Calculated properties

With WC, we obtain for CoNiSi4 (space group Pmmn) (+1.5% biaxial strain in the (100) plane) a calculated E_gap of 0.00 eV.